First-principles data

When Ni₄₅Al₃₀N₂₅ as a non-crystalline solid (melt-quenched, begun with parallel moments) is calculated with PBEsol (remark: its elements have begun to separate, so it may depend on the cell's size; a learned potential made the glass), the typical distance from N to the nearest N is 2.78 Å, the typical distance from N to the nearest Al is 1.88 Å, the typical distance from N to the nearest Ni is 1.94 Å, the typical distance from Al to the nearest Al is 2.72 Å, the typical distance from Al to the nearest Ni is 2.40 Å and the typical distance from Ni to the nearest Ni is 2.39 Å.